{"compound": "wolfram", "space_group": "Im-3m", "system": "self-supporting film (orientation (110), thickness 1.12 nm), 5 monolayers", "method": "PBEsol + non-self-consistent spin-orbit coupling on rescaled r2SCAN geometries", "DOS at EF [states/(eV atom)]": 0.687}
{"compound": "gas-phase reaction ScCp2Cl → ScCpCl + Cp", "method": "a collision-limit estimate on PBE0-D3(BJ) with Lindemann falloff", "remark": "not checked against measurements", "log10 of the upper limit to the rate constant in s⁻¹ at 300 °C in 100 Pa of N₂": -15.5}
{"compound": "H-terminated Si(110) except at the reaction site", "system": "reaction B2H6(g) → BH3* + BH3(g) (dissociative adsorption) at two bonded surface atoms (bare Ge and bare Ge), lateral cell area of 1.25 nm²", "method": "HSE06-D3(BJ)//r2SCAN+rVV10", "remark": "not checked against measurements", "adsorption energy before reaction (negative if bound) [eV]": -0.38, "energy of reaction between isolated reactants and isolated products [eV]": 1.08, "overall reaction energy at the best site found, separated reactants to separated products [eV]": 0.88}
{"compound": "α-cristobalite SiO₂(101) with 4.9 Q³ silanols/nm²", "system": "Hf atom (bonded to 4 O, and to 2 O of the surface) of intact adsorbed Hf(OMe)4, coverage = 0.61/nm2", "method": "r2SCAN ΔSCF on r2SCAN+rVV10 geometries", "remark": "its lab check passed, but had no case like this; its calibration, in a metal, may not carry over; less sure for a transition metal in a compound", "binding energy Eb of the hafnium 4f7/2 level with respect to the vacuum level of the surface without adsorbates (calibrated to one measured line) [eV]": 21.70}
{"compound": "5-layer WS₂ slab with the stacking sequence AbA-BcB-CaC-AbA-BcB", "system": "stacking listed bottom to top, anions in uppercase", "method": "optB86b-vdW", "remark": "not checked against measurements", "cell parameter a (kept at the isolated-layer value) [angstrom]": 3.168, "interlayer binding energy Eb per interface [meV/Å²]": 25.10, "potential step (top vacuum minus bottom vacuum) [mV]": -230.2, "out-of-plane dipole moment per unit area P_2D (positive upward) [pC/m]": -2.038}
{"compound": "amorphous In-Ga-Zn-O (In:Ga:Zn = 2:1:1)", "system": "Zn atom (neighbours O at 1.91, 1.97, 1.97 and 2.06 Å; H at 1.80 Å; nearest metal Ga at 2.93 Å; 1.8 Å from the defect) at interstitial H (charge 0; as H on metal; nearest metals Zn at 1.8 Å, Zn at 1.9 Å, In at 2.0 Å, Zn at 2.4 Å and Ga at 3.2 Å)", "method": "r2SCAN", "remark": "a learned potential made the glass; this form is never the stable one in HSE06", "s-orbital spin population in the atom's PAW sphere [electrons]": -0.006, "np↑ − np↓ within the atomic PAW sphere [electrons]": -0.007, "d spin density integrated over the atom's PAW sphere [electrons]": 0.066}
{"compound": "Si", "space_group": "Fd-3m", "system": "Frank partial of vacancy type, Burgers vector 1/3⟨111⟩, line along ⟨110⟩, fault plane (111), lowest core structure found, dipole array with cores 16 Å apart", "method": "r2SCAN", "remark": "not checked against measurements; a split core, whose energy depends on the cell", "core energy per unit length for a core radius of b, averaged over the two unlike cores [eV/Å]": 0.723, "line energy (core, elastic and stacking fault parts, mean of two unlike cores) [eV/Å]": 1.000}
{"compound": "free-standing HfO₂ slab (parent phase: polar orthorhombic Pca21, orientation: (001), cation layers: 8)", "system": "polar axis along c, 2 H₂O adsorbed on each surface and 1 H⁺ transferred from the positive to the negative surface per 26 Å² cell", "method": "r2SCAN+rVV10", "remark": "not checked against measurements", "surface excess stress parallel to the cell edge of length 5.01 Å (positive values indicate tension) [N/m]": 0.01, "surface stress perpendicular to the 5.01 Å cell edge (tensile positive) [N/m]": -1.38, "surface shear stress magnitude along the 5.01 Å cell vector [N/m]": 0.42}
{"compound": "amorphous oxide of In and Ga in the atomic ratio 1:1", "system": "O atom (bonded to 4 In; 3.61 Å from the defect) at interstitial H (charge +1; as a hydroxyl; nearest metals In at 2.6 Å, In at 2.7 Å, In at 2.7 Å, In at 3.0 Å and Ga at 3.0 Å)", "method": "r2SCAN", "remark": "not checked against measurements; a learned potential made the glass; includes a lasting rearrangement of the glass; without the cell's charged background, about 0.2 eV higher per unit of positive charge; with the core hole its sign may differ", "initial-state O 1s core-level binding energy shift relative to the O average in the defect-free film [eV]": 0.23, "initial-state O 1s core-level binding energy shift relative to the same atom in the defect-free structure [eV]": 0.25}
{"compound": "tetrakis(dimethylamido)hafnium adsorbed on bare Ru(0001)", "system": "coverage 0.99 × 10¹⁴ cm⁻², molecular state", "method": "r2SCAN+rVV10", "net atoms-in-molecules (Bader) charge on the adsorbate [e]": 0.01, "adsorbate-induced work function change [eV]": -1.93}
{"compound": "a rearranged form of amorphous InGaZnO4 with OH, after replacing 0.9 OH per nm² by Cl", "system": "1.16 nm² cell", "method": "rev-vdW-DF2//r2SCAN+rVV10", "remark": "one patch of a glass that a learned potential made", "surface-modification-induced change in vacuum level relative to the electrostatic potential at the slab center [eV]": 0.49}
{"compound": "tantalum disilicide", "space_group": "P6₂22", "system": "substitutional W on the Ta site", "method": "r2SCAN", "ΔV_rel, 243-site supercell [Å3]": -3.3, "nearest defect atom–Si distance [angstrom]": 2.58, "Bader net charge of the tungsten atom forming the defect [e]": 0.20}